diamond cubic Si, B–Cr defect pair (B_Si–Cr_i), charge +1, spin 2, about Cs symmetry, nucleus: Si with 4 Si at 2.35 to 2.46 Å and 1 Cr at 2.47 Å, 2.47 Å from the atom with the most spin, mean of 2 alike
functional: HSE
Voronoi spin population of the atom: 0.052 electrons
local s-channel spin population (PAW-sphere projection): -0.004 electrons
p-orbital spin population in the atom's PAW sphere: 0.002 electrons
d-projected spin magnetization within the atom's PAW sphere: 0.008 electrons